Calculated properties

We ran r2SCAN meta-GGA on V_O near the a-HfO2/a-In3GaZn2O8 interface (6.4 Å into the amorphous In3GaZn2O8 from interface 1) (remark: one site in one model; one charge is only metastable; a lower structure may be missing; the same calculation in HSE06 missed its lab check) and found that its (+2/+1) charge transition level above the VBM of amorphous In3GaZn2O8 is 2.63 eV.

We ran TASK on V_O near the a-Al2O3/a-In3GaZn2O8 interface (6.7 Å into the amorphous In3GaZn2O8 from interface 2) (remark: one site in one model; the glass itself may hold the carrier; the defect moves or rebonds away from this site; a lower structure may be missing; the same calculation in HSE06 missed its lab check) and found that its (+2/0) charge transition level above the VBM of amorphous In3GaZn2O8 is 1.90 eV.